Calculated properties

Hf2WCr3 (R-3m) / GGA-PBEsol / heat of formation: -0.1 eV per atom
Si2CN4 (Aea2), silicon-site iridium, 25% Ir doping / HSE / unit-cell parameter a: 5.631 angstrom / b-axis length: 14.14 angstrom / cell parameter along the c axis: 4.902 angstrom / average of the 4 shortest interatomic distances from the doping site: 1.950 angstrom / change in average atomic volume: 3.557 %
V4Pt5Au (P4/mmm), (110) surface, 7.6 Å film / r²SCAN / surface energy per unit area: 2.5 J m⁻²
Co3NiCu2 (Pm) / r²SCAN / polycrystalline longitudinal sound velocity: 5.526 km/s / transverse sound velocity vt of the polycrystalline aggregate: 2.775 km/s / ΘD (elastic): 416.3 K